Simulation summary

tetragonal CdKPO4 in I-4, #82 / TASK / electron effective mass 0.68 m₀
tetragonal Al2BP2As in I-4m2, #119 / vdW-DF / electron effective mass 0.36 m₀
tetragonal Al2GaInSb4 in P-4m2, #115 / DFT-r2SCAN (remark: doubtful: two programs disagree under PBEsol) / electron effective mass 0.13 m₀
Cd3PbTe4 in Pmm2 / DFT (LDA) / electron effective mass 0.22 m₀
rhombohedral HgSnCs2Br6 in R-3, #148 / DFT-r2SCAN (remark: doubtful) / electron effective mass 0.18 m₀
rhombohedral Mn5Cd2Te7 in R3m, #160 / DFT-r2SCAN (remark: not the ground state) / electron effective mass 3.01 m₀
cubic Rb3OI in Pm-3m, #221 / WC / electron effective mass 0.28 m₀
PbMgS2 in C2/m / r2SCAN+rVV10+SOC (remark: doubtful) / electron effective mass 0.35 m₀
trigonal TiFe3Si2 in P-3m1, #164 / DFT-PBEsol (remark: doubtful) / electron effective mass 1.70 m₀
Al2B4N3P3 in C222 / vdW-DF2 / electron effective mass 0.27 m₀
rhombohedral Pb3CdSe3Te in R3m, #160 / mTASK / electron effective mass 0.29 m₀
monoclinic In3AlSc2Se6 in Cm, #8 / BEEF-vdW (remark: doubtful: the cells may differ in a second way, such as a distortion that only some of them made, so their differences needn't come from the stated change) / electron effective mass 0.55 m₀